Computed values

| Compound | System | Method | Remark | Quadrupole coupling C_Q of ⁶⁷Zn [MHz] | Field-gradient asymmetry η |
|---|---|---|---|---|---|
| underdense amorphous InGaZnO4 of density 5.53 g/cm³ | Zn atom (bonded to 5 O; 3.97 Å from the defect) at interstitial H (charge -1; as a hydroxyl; nearest metals Ga at 2.3 Å, Ga at 2.4 Å, Ga at 3.0 Å, Ga at 3.0 Å and Ga at 3.1 Å) | r²SCAN | such values missed their lab check; a learned potential made the glass; metals trap two of the electrons, and in HSE06 such forms are almost never as stable as charge +1; includes a lasting rearrangement of the glass; the sign means little, as η is near 1 | 11.3 | 0.91 |